Calculated properties

- orthorhombic Fe<sub>2</sub>Co<sub>2</sub>Pd<sub>4</sub>AsP<sub>3</sub> (Fmm2, No. 42): AM05 (remark: doubtful: it includes the strain energy of another functional's geometry) ΔE<sub>mix</sub> vs. P-4m2 FeCoPd<sub>2</sub>P<sub>2</sub> and P-4m2 FeCoPd<sub>2</sub>As<sub>2</sub> 0.491 meV atom⁻¹